According to SevenNet-0 (machine-learned potential), ordered K0.5Li0.5BO2 (I-4) has a ΔEf of -2.12 eV per atom.
According to DFT-PBEsol, In3Al2As3Bi2 (R3m) has a ΔEf of -0.07 eV per atom.
At the optB86b-vdW level, Ca3Sn2PbTe6 (C2/m) (remark: doubtful: it includes the strain energy of another functional's geometry) shows a ΔEf of -1.02 eV per atom.
According to DFT (r2SCAN), Sc2SeS2 (Fdd2) has a ΔEf of -2.14 eV per atom.
At the DFT-PBEsol level, IrPt3 (Pmmm) shows a ΔEf of 0.06 eV per atom.
According to PET-MAD-S 1.6 (machine-learned potential), InAg2F5 (Immm) has a ΔEf of -1.99 eV per atom.
At the r2SCAN+D3(BJ)+SOC level, ZnRh2Nb (I4/mmm) shows a ΔEf of -0.60 eV per atom.
According to r2SCAN+rVV10, ordered CdMnSe0.5Te1.5 (P3m1) (remark: not the ground state) has a ΔEf of -0.58 eV per atom.
At the DFT (r2SCAN) level, ordered In0.25Ga0.5Al0.25As (Cm) shows a ΔEf of -0.47 eV per atom.
According to DFT (r2SCAN), ordered PbS0.8Se0.2 (C2/m) has a ΔEf of -0.69 eV per atom.
At the PET-OMAD-S (machine-learned potential) level, Al4InN2As3 (I-4m2) shows a ΔEf of -0.44 eV per atom.
At the optB88-vdW level, AlTa (I41/amd) (remark: doubtful: it includes the strain energy of another functional's geometry) shows a ΔEf of -0.17 eV per atom. In experiments on AlTa (phase not stated), the formation enthalpy is -19.2 kcal/mol (298 K).
At the DFT (r2SCAN) level, Co4Ir (R-3m) shows a ΔEf of 0.04 eV per atom.
According to DFT (r2SCAN), Na2GeTeO6 (R-3) has a ΔEf of -1.56 eV per atom.
At the DFT (LDA) level, CoLaH6 (R-3m) shows a ΔEf of -0.59 eV per atom.
According to DFT-PBEsol, CuPtPTe2 (Cmc21) has a ΔEf of -0.24 eV per atom.